BaPd2Si [P63/mmc] | PBEsol+DMFT | calculated bandgap energy 0.00 eV
BaAu2SiS3Se [C2], ordering with C2 symmetry, 40% of pairs unlike | DFT-HSE06 | calculated bandgap energy 1.87 eV
TaRhNi4 [F-43m] | optB88-vdW | calculated bandgap energy 0.00 eV
La2TiNiO6 [R-3] | DFT-HSE06 | calculated bandgap energy 4.16 eV
BaPbTi2O6 [Pmm2] | DFT-HSE06 | calculated bandgap energy 3.31 eV
ordered MgTiIrIn0.5Al0.5 [P-4m2], -0.5% isotropic strain within the (001) plane | DFT-HSE06 | calculated bandgap energy 1.21 eV
Ti4CrN4 [I4/m] | r²SCAN+rVV10 | calculated bandgap energy 0.00 eV
ScTi2NiO6 [R3] | PBEsol+SOC | calculated bandgap energy 0.00 eV
ZnGaNO [Pca21], +3% uniaxial strain along [100], other dimensions held | DFT-HSE06 | calculated bandgap energy 2.48 eV
Zr3TiIn2C2 [P3m1] | PBEsol+DMFT | calculated bandgap energy 0.00 eV
C16H24F4CuN2 [C2] | N12 | calculated bandgap energy 1.26 eV
Ti15Al6Bi2As [Fmmm] | DFT-HSE06 | calculated bandgap energy 0.00 eV
B7As3Sb4 [R3] | SOGGA11 (remark: doubtful: the k-points may have missed a band edge, or a crossing of bands) | calculated bandgap energy 0.57 eV
Ga4AlAsP4 [Imm2], +6.75% shear strain between [100] and [010] | DFT-HSE06 | calculated bandgap energy 1.79 eV
Ba3La6Fe2Co [P-31m] | DFT-HSE06 | calculated bandgap energy 0.00 eV
ordered RbMg0.5Cd0.5F3 [Fm-3m], +2% isotropic strain within the (001) plane | DFT-HSE06 | calculated bandgap energy 7.10 eV
FeCu3C6N6 [P-31m], -0.5% isotropic strain within the (11-20) plane | DFT-PBEsol | calculated bandgap energy 0.00 eV
Mg2TiSiN4 [Pmn2_1] | GLLB-SC | calculated bandgap energy 4.79 eV
Na2ZnSnSe4 [I-42m] | DFT-HSE06 | calculated bandgap energy 2.42 eV
Zr2NbB6 [R-3m], keeping the NbW2B6 lattice | rMS-RPBEl | calculated bandgap energy 0.00 eV
Hf2VPt [P4/mmm] | rSCAN | calculated bandgap energy 0.00 eV
La3TaSe7 [Cmcm] | N12-SX | calculated bandgap energy 1.47 eV
BaMg2LaFe [P4/mmm], atomic ordering with P4/mmm symmetry | DFT-PBEsol | calculated bandgap energy 0.00 eV
YGe3 [Cmcm], external pressure of 8 GPa | DFT-HSE06 | calculated bandgap energy 0.00 eV